rMS-RPBEl predicts that a Sb_{Bi} center in hexagonal LaNiBi in P6_3/mmc, #194 (1 in 12) has a density of states within about 0.4 eV of the Fermi level of 0.554 states/eV per atom. HSE06 gives a neutral V_{Ba} center (site 1 of 2) in tetragonal Ba3Fe2SnO9 in P4/mmm, #123 (30-atom cell) a density of states within about 0.4 eV of the Fermi level of 0.113 states/eV per atom and a largest spin moment on one atom of 3.415 μB. r2SCAN+SOC predicts that a Zr_{Y} center in tetragonal Y2RuAgC in P4/mmm, #123 (1 in 12) has a density of states within about 0.4 eV of the Fermi level of 0.422 states/eV per atom. HSE06 gives a Cu_{Au} center (next to 12 Au) in tetragonal NiAu3 in P4/mmm, #123 (1 in 24) a density of states within about 0.4 eV of the Fermi level of 0.427 states/eV per atom. SOGGA gives rhombohedral UAu2Sn in R-3m, #166 a density of states within about 0.4 eV of the Fermi level of 1.696 states/eV per atom and a largest spin moment on one atom of 2.090 μB. optB88-vdW predicts that rhombohedral SrNi12B6 in R-3m, #166 has a density of states within about 0.4 eV of the Fermi level of 0.505 states/eV per atom. GFN1-xTB (tight binding) predicts that NbW3S3Se5 in P3m1 has a density of states within about 0.4 eV of the Fermi level of 0.370 states/eV per atom. r²SCAN gives orthorhombic Pb2FeNbO6 in Amm2, #38 (remark: not the ground state) a density of states within about 0.4 eV of the Fermi level of 0.135 states/eV per atom, a spin polarisation near the Fermi level of -70.01 % and a largest spin moment on one atom of 4.040 μB. Experiment gives PbFe0.5Nb0.5O3 (alloy, rhombohedral perovskite, R3) an ordered moment of 0.8 μB (polycrystal, for Fe, 77 K, neutron diffraction). PBEsol predicts that an Au_{Co} center in tetragonal ScCoAl5 in P4/mmm, #123 (1 in 4) has a density of states within about 0.4 eV of the Fermi level of 0.325 states/eV per atom. r²SCAN gives a Ti_{Zr} center (13-fold site) in tetragonal Zr6Sn2O in P4/mnc, #128 (1 in 24) a density of states within about 0.4 eV of the Fermi level of 0.660 states/eV per atom. r²SCAN gives orthorhombic Mg2Sc2CoPd7Ga4 in Imma, #74 (far pair) a density of states within about 0.4 eV of the Fermi level of 0.425 states/eV per atom, a spin polarisation near the Fermi level of -4.84 %, a net spin moment of the cell of 3.634 μB and a largest spin moment on one atom of 1.697 μB. PBEsol predicts that tetragonal Ir2ZnAl in P4/mmm, #123 has a density of states within about 0.4 eV of the Fermi level of 0.319 states/eV per atom. HSE12s predicts that a neutral Ba vacancy in Ba2Au4GaGe3 in P-4m2 (30-atom cell) (remark: doubtful: the average over energy may be far from the value at the Fermi level itself, and can even change the other way) has a density of states within about 0.4 eV of the Fermi level of 0.426 states/eV per atom. r²SCAN predicts that a neutral Ca_{Rh} center in cubic CaRh3O4 in Pm-3n, #223 (32-atom cell) has a density of states within about 0.4 eV of the Fermi level of 0.717 states/eV per atom. r2SCAN+SOC gives tetragonal CaZnIn5 in P4/mmm, #123 a density of states within about 0.4 eV of the Fermi level of 0.387 states/eV per atom. SCAN predicts that a Cr_{Hf} center in AlB2-type hafnium diboride (1 in 8) (remark: doubtful) has a density of states within about 0.4 eV of the Fermi level of 0.204 states/eV per atom, a net spin moment of the cell of 0.001 μB and a largest spin moment on one atom of 0.001 μB.